Simulation summary

Formula	System	Method	Wiberg bond order from Ni to the ligand's O	Wiberg bond order from Ni to hydroxide	Lowest Wiberg bond order from Ni to water	Highest Wiberg bond order from Ni to water
[Ni(HO2)(OH)(H2O)4] in water	octahedral, triplet, ligand bound by 1 O, protonated at O; ligand, in any protonation state: peroxide	ωB97M-V/SMD//B3LYP-D4 with no outer waters	0.26	0.25	0.13	0.14